DFT results

compound & symmetry & system & measured & theory & remark & magnetic moment [μB per atom] \\
\hline
WVS3Se & P3m1, no. 156 & (0001) biaxial strain, ε_∥ = +1.5%, ε_⊥ = 0 & - & HSE06+D3(BJ) & - & 0.2 \\
vanadium gallium fluoride VGaF6 & R-3, no. 148 & (0001) in-plane biaxial strain of +2.25% & - & LDA+U & - & 0.2 \\
gadolinium copper manganese germanide GdCuMnGe2 & I-4m2, no. 119 & - & - & DFT-r2SCAN & - & 2.2 \\
L12 MnPt3 & - & - & saturation moment per atom 1.01 μB (Cu3Au type, 0 K, ordered state) & DFT-HSE06 & - & 1.3 \\
calcium iron oxide Ca2FeO3 & Immm, no. 71 & - & - & BEEF-vdW & not the ground state & 0.0 \\
Ti2Ge2O7 & C2/m, no. 12 & constrained to the Ti2Si2O7 lattice & - & DFT-HSE06 & - & 0.2 \\
BaFeAsO6 & P312, no. 149 & - & - & LDA (VWN) & not the ground state & 0.3 \\
MnRh2Al & Fm-3m & - & - & vdW-DF2 & - & 1.0 \\
CrIr3 & Pm-3m & +1.5% biaxial strain in the (110) plane & - & DFT-HSE06 & doubtful & 0.3 \\
Mg-Y-Ni-Cu compound MgYNiCu & F-43m, no. 216 & constrained to the MgScNiCu lattice & - & DFT (LDA) & - & 0.0 \\
vanadium chromium oxide VCrO2 & R-3m, no. 166 & constrained to the VMoO2 lattice & - & AM05 & - & 0.8 \\
strontium vanadium oxide SrVO2 & C2/m, no. 12 & - & - & DFT-PBEsol & - & 0.0 \\
silver iron antimonide AgFeSb & P4/nmm, no. 129 & - & - & DFT-HSE06 & - & 0.9 \\
Fe-Co-Mn compound FeCo4Mn & P6/mmm, no. 191 & uniaxial strain ε = -2.4% along [0001] & - & DFT-r2SCAN & doubtful & 1.0 \\
rubidium vanadium bromide RbVBr3 & P63/mmc, no. 194 & - & - & DFT-HSE06 & not the ground state & 0.6 \\
manganese palladium oxide MnPd2O6 & P-31m, no. 162 & - & - & LDA (VWN) & - & 0.3 \\